Calculated properties

[r2SCAN meta-GGA] hexagonal Nb-Mo-Co compound NbMo3Co3 in P-6m2, no. 187: formation enthalpy = 0.1 eV/atom
[GAM] orthorhombic HfFeB4 (hafnium iron boride) in Cmmm, no. 65, (110) facet, 11.1 Å slab: surface energy γ = 3.6 J m⁻²
[r2SCAN meta-GGA] rhombohedral Fe-Ir compound Fe2Ir3 in R-3m, no. 166, (10-11) facet, 6.9 Å slab: surface energy γ = 2.7 J m⁻²
[HSE06 hybrid DFT] L12 Fe3Ge: calculated energy gap = 0.0 eV
[DFT (PBEsol)] monoclinic V-Cr-W compound VCr5W2 in C2, no. 5 (remark: doubtful: it relaxed to a cell whose proportions differ from the given one's by over 8%): D(E) averaged from about 0.4 eV below to about 0.4 eV above EF = 0.641 states/eV per atom, ΔE_mix vs. Immm V3W and Immm Cr3W = -37.55 meV per atom
[r2SCAN meta-GGA] trigonal Co-Ni-Cu-Al compound CoNiCuAl2 in P3m1, no. 156: D(E) averaged from about 0.4 eV below to about 0.4 eV above EF = 0.570 states/eV per atom
[r2SCAN meta-GGA] CsCl-type IrSc, (110) facet, 13.5 Å slab: surface energy γ = 2.0 J m⁻²
[r²SCAN+D4] tetragonal CaBe2N2 (calcium beryllium nitride) in I4/mcm, no. 140, (100) facet, 11.1 Å slab: ionization energy = 5.4 eV